Computed values

[transition-state theory on r2SCAN+rVV10] amorphous ZrSiO4, reaction Si-O + H2 → Si-H + H-O of one molecule with one Si-O bond, at one 1.67 Å bond picked as typical, with the attacked Si bonded to 4 O, and the leaving O to 1 Si and 2 Zr at angles of 126° and 129° to the bond (remark: not checked against measurements; a learned potential made the glass; the search is unsure in glasses with a metal; no tunnelling or back reaction): log10 of the reaction rate per bond in s⁻¹ at 400 °C, in equilibrium with the gas at 1 bar = -12.4, log10 of the reaction rate per bond in s⁻¹ at 900 °C, in equilibrium with the gas at 1 bar = -4.3
[transition-state theory on r2SCAN+rVV10] non-crystalline HfAl2O5, reaction Hf-O + H2 → Hf-H + H-O of one molecule with one Hf-O bond, for a single typical 2 Å bond, target Hf 7-fold coordinated by O, leaving O attached to 1 Al and 2 Hf at 103° and 121° to the bond (remark: not checked against measurements; a learned potential made the glass; the search is unsure in glasses with a metal; the attacked bond doesn't fully break; no tunnelling or back reaction): log10 of the reaction rate per bond in s⁻¹ at 400 °C, in equilibrium with the gas at 1 bar = -11.0, log10 of the reaction rate per bond in s⁻¹ at 900 °C, in equilibrium with the gas at 1 bar = -3.7